{"formula": "ZrSnGe2O8", "sg": "C222", "xc": "GGA-PBEsol", "electron effective mass m* [m0]": 0.38}
{"formula": "Cd2Zn2TeSe3", "sg": "Fmm2", "xc": "MACE-MPA-0+D3(BJ) (machine-learned potential)", "volume per atom [Å³/atom]": 27.1}